Task: estimate the DFT (r2SCAN) result for orthorhombic SnGaV₆ (Amm2, #38).
Answer: closest V–V contact distance 2.52 Å, shortest V–Ga distance 2.63 Å and shortest V–Sn distance 2.68 Å

Q: What does DFT (r2SCAN) give for tetragonal Zn₄YCa₃ (P4/mmm, #123)?
A: The shear modulus of elasticity is 28.7 GPa, the tensile modulus is 70.2 GPa, the Poisson ratio is 0.22, the crystal density is 4.08 g/cc, the bulk modulus is 42.1 GPa and the elastic anisotropy (universal index) is 0.51.

Task: estimate the r2SCAN+rVV10 shifted to the HSE06 gap result for C14H12CuN4O4 (C2/c).
Answer: refractive index n (λ → ∞) 1.73, ε∞ 2.99, RI at 589 nm 1.76, long-wavelength Δn 0.178, birefringence (λ = 589 nm) 0.200 and reciprocal dispersive power 30

Q: What does DFT (r2SCAN) give for hexagonal InIrMg₂ (P6₃/mmc, #194) (remark: metallic, and in good metals electrons carry most of the heat)?
A: The ratio of bulk to shear moduli (K/G) is 3.23, the longitudinal speed of sound is 4.20 km s⁻¹, the transverse sound velocity is 1.97 km s⁻¹, the Debye-averaged speed of sound is 2.21 km s⁻¹, the ΘD is 246 K and the κ_min is 0.63 W m-1 K-1.

Task: estimate the hybrid DFT (HSE06) result for monoclinic Pd₂Hf₃Si₄ (C2/m, #12).
Answer: computed energy band gap 0.00 eV

Q: What does r2SCAN+rVV10 give for triclinic C₁₈H₁₀F₄N₂O₅Zn (P1̄, #2)?
A: The shortest Zn–O distance is 2.01 Å.

Task: estimate the DFT (r2SCAN) result for PtP2 (Pnnm).
Answer: E above hull 40 meV atom⁻¹, atomization energy per atom 4.90 eV/atom, crystal density 8.86 g/cc and energy of formation including the spin-orbit interaction -0.755 eV/atom
In experiments on PtP2 (Pa-3), the density is 9.238 g/cm³ (300 K).

Q: What does DFT (r2SCAN) give for tetragonal GaZn₂CoBa (P4/mmm, #123)?
A: The Co quadrupolar coupling magnitude is 27.9 MHz, the frequency of the uppermost Co NQR line is 5.97 MHz, the EFG tensor eigenvalue Vzz for Zn is -11.9 ×10²¹ V/m², the EFG asymmetry parameter η at the Zn site is 0.08, the Zn quadrupolar coupling magnitude is 35.0 MHz and the frequency of the uppermost Zn NQR line is 10.5 MHz.